We ran r2SCAN on YLaPS (11-20) [R3m] (10.1 Å film) and found that its work function is 2.58 eV.